DFT results

We ran DFT-r2SCAN on Fe2AlB2 (space group Cmmm) and found that its density of electronic states at εF is 0.13 per eV per atom.